RPBE run on zinc oxide (ZnO) (P6₃mc), hexagonal wurtzite, shear plane (11-22), shear direction [11-2-3], cell otherwise free to deform (remark: not checked against measurements) finished: engineering shear strain γ_m corresponding to the stress maximum = 17.5 %
LAK ΔSCF on r2SCAN geometries run on melt-quenched amorphous InGaZnO₄ (quench rate 3 K/ps), In atom (with a share of the trapped electrons; neighbours O at 2.08, 2.26, 2.27 and 2.49 Å; nearest metal Ga at 2.61 Å; 1.78 Å from the defect) at an O vacancy (charge 0; the missing O was bonded to 1 In, 1 Ga and 1 Zn; nearest metals Ga at 1.5 Å, Zn at 1.8 Å, In at 1.8 Å, In at 3.4 Å and Zn at 3.4 Å) (remark: not checked against measurements; a learned potential made the glass) finished: In 3d core-level binding energy shift relative to the In average in the defect-free film = -0.16 eV
transition-state theory on r2SCAN+rVV10 run on non-crystalline SiO₂ with 4.1 surface OH groups per square nanometer, reaction O-H* + Ru(PhEt)(Et-chd) → O-Ru(Et-chd)(PhEt·H)* (Ru(PhEt)(Et-chd) = (1-ethyl-1,4-cyclohexadiene)(ethylbenzene)ruthenium), surface cell area 1.45 nm², p = 10 Pa (remark: this method missed its lab check on sticking probabilities; a lower path may exist; an approximate top, which may be no true saddle; one patch of a glass that a learned potential made; the adsorbed and transition states count from slightly different forms of the surface; the product can fall back, so it assumes a further step that takes 1 s; the slab has a lower form; with estimated vibrations) finished: log10(r_net / s⁻¹) per site at 150 °C, competing reactions neglected = -6.1, log10(r_net / s⁻¹) per site at 250 °C, competing reactions neglected = -7.9, log10(r_net / s⁻¹) per site at 350 °C, competing reactions neglected = -9.1, log10(r_net / s⁻¹) per site at 450 °C, competing reactions neglected = -9.9
harmonic transition-state theory on RPBE//rev-vdW-DF2 run on reaction Ru(acac)2(CO)2* → Ru(CH3C(O)CHC(CH2)O)(acac)(CO)2* + H* on Ru(0001) precovered with 7.5 H per nm², 1.59 nm² cell, acac: acetylacetonate (remark: any barrier to entering the layer is left out; may be too fast, as any rise to the separated fragments isn't counted) finished: log10(s_r) at 300 °C, with s_r the reactive sticking coefficient without blocking by the layer = -16.6
rev-vdW-DF2 with HSE06 band edges run on 3C-SiC (F-43m), niobium substituting for carbon (NbC), Δμ_i = 0 for all elements, relative to the elemental phases (remark: not converged with the cell's size; not checked against measurements) finished: formation energy (E_F = E_g/2) = 7.34 eV, ground-state defect charge for E_F − E_V = E_g/2 = 1 e
rev-vdW-DF2 run on SiHF2 adsorbed on Mo(321) finished: sum of net atomic Bader charges over the adsorbate = -0.75 e, Δφ on adsorption at 1.11 nm² per adsorbate = 0.29 eV, largest harmonic frequency of the adsorbed species = 1459 1/cm
optB88-vdW//r2SCAN+rVV10 run on non-crystalline HfO₂ with 6.7 surface OH groups per square nanometer, reaction Hf(NEtMe)4 → HfC12H32N4(H)* (in which the surface's O-H bond parts, with what it took from the surface in brackets; Hf(NEtMe)4 = tetrakis(ethylmethylamido)hafnium) at a full inhibitor layer of butylphosphonic acid (bound by BuPO3H2 + OH* → PC4H10O3* + H2O; 3.3 per nm²), less one molecule per cell,, simulation cell cross-section 1.19 nm² (remark: not checked against measurements; one patch of a glass that a learned potential made) finished: E(adsorbed products) − E(separated reactants) = -2.33 eV
HSE06 ΔSCF on r2SCAN+rVV10 geometries run on pristine p(2×2)-reconstructed Si(100) with buckled dimers, C atom (bonded to H, O and 2 C) of intact adsorbed AlMe2(OiPr), θ = 0.85 nm⁻² (remark: not checked against measurements; at best metastable, as a reacted form is lower; less sure, as electrons probably drifted into a level that the hole pulls down) finished: ΔBE(C 1s) vs. C bonded to H, O and 2 C in AlMe2(OiPr)(g) = -0.06 eV
ωB97M-V//ωB97X-D3(BJ) run on the gas-phase abstraction Ru(cymene)(tmm) + H → Ru(cyclo[C(CH(CH2)(CH3))CHCHC(CH3)CHCH])(tmm) + H2, cymene: p-cymene, tmm: trimethylenemethane (remark: this method missed its lab check on transition metals' reaction enthalpies) finished: enthalpy of reaction at 298 K = -7.8 kJ mol⁻¹, Δ_rG(100 °C, 1 bar) = -16.8 kJ mol⁻¹, Δ_rG(200 °C, 1 bar) = -19.6 kJ mol⁻¹, Δ_rG(300 °C, 1 bar) = -22.5 kJ mol⁻¹, Δ_rG(400 °C, 1 bar) = -25.5 kJ mol⁻¹